Computed values

Within DFT (PBEsol), As substituting for Sb (next to 2 Mo, 3 Sb and 1 V) in VMoSb4 (Cm) (1 in 24) is found to have a near-Fermi-level density of states (DOS, window half-width ≈ 0.4 eV) of 0.517 states/eV per atom.
Cr substituting for Sc in rock-salt ScS (Fm-3m) (1 in 16) was studied in MS-B86bl, where its near-Fermi-level density of states (DOS, window half-width ≈ 0.4 eV) equals 0.517 states/eV per atom, its DOS spin polarization near EF equals 1.97 %, its net spin magnetization integrated over the cell equals 4.158 μB and its maximum spin magnetic moment on a single atom equals 4.023 μB.
Within HISS, AuInSn (F-43m) (remark: doubtful) is found to have a near-Fermi-level density of states (DOS, window half-width ≈ 0.4 eV) of 0.240 states/eV per atom.
Within DFT (PBEsol), a substitutional lithium impurity at the copper site (Li_Cu) in trigonal Al3Cu2 (P-3m1, no. 164) (1 out of 12) is found to have a near-Fermi-level density of states (DOS, window half-width ≈ 0.4 eV) of 0.286 states/eV per atom.
Within r2SCAN meta-GGA, Zr3Ti3SiAs2 (P31m) is found to have a near-Fermi-level density of states (DOS, window half-width ≈ 0.4 eV) of 0.522 states/eV per atom.
A neutral yttrium-site vacancy (V_Y) in tetragonal Rh2YAs2 (P4/nmm, no. 129) (supercell size: 30 atoms) was studied in HSE06 hybrid DFT, where its near-Fermi-level density of states (DOS, window half-width ≈ 0.4 eV) equals 0.445 states/eV per atom.
Within DFT-LDA, a substitutional antimony impurity at the arsenic site (Sb_As) in hexagonal NiCeAs (P-6m2, no. 187) (1 out of 8) is found to have a near-Fermi-level density of states (DOS, window half-width ≈ 0.4 eV) of 2.774 states/eV per atom, a DOS spin polarization near EF of 25.20 %, a net spin magnetization integrated over the cell of 2.732 μB and a maximum spin magnetic moment on a single atom of 0.294 μB.
Within r2SCAN meta-GGA, monoclinic Al2Ti6PN (C2/m, no. 12) is found to have a near-Fermi-level density of states (DOS, window half-width ≈ 0.4 eV) of 0.633 states/eV per atom, a shear modulus (VRH average) of 83.05 GPa, a VRH Young's modulus of 206.9 GPa, an E_mix (ref. Ti3AlN and Ti3AlP, both Cmcm) of 20.41 meV/atom, a Poisson's ratio from the Hill-averaged bulk and shear moduli of 0.246 and an isotropic aggregate VP of 7.656 km s⁻¹.
Within DFT (PBEsol), a neutral indium-site vacancy (V_In) (6-fold site) in rhombohedral SnGeIn4Se8 (R3m, no. 160) (supercell size: 28 atoms) is found to have a near-Fermi-level density of states (DOS, window half-width ≈ 0.4 eV) of 0.235 states/eV per atom.
Within HSEsol, a substitutional lanthanum impurity at the scandium site (La_Sc) (14-fold site) in orthorhombic Sc3CAs (Cmcm, no. 63) (doped with 16.7% lanthanum) is found to have a near-Fermi-level density of states (DOS, window half-width ≈ 0.4 eV) of 0.566 states/eV per atom.
Within r2SCAN meta-GGA, a substitutional selenium impurity at the phosphorus site (Se_P) in orthorhombic Pd2BaPSb (Fmmm, no. 69) (1 out of 6) is found to have a near-Fermi-level density of states (DOS, window half-width ≈ 0.4 eV) of 0.390 states/eV per atom.
A neutral Sr vacancy (next to 3 Pd) in Sr8Pd5Au (I-4) (28-atom cell) was studied in HISS, where its near-Fermi-level density of states (DOS, window half-width ≈ 0.4 eV) equals 0.349 states/eV per atom.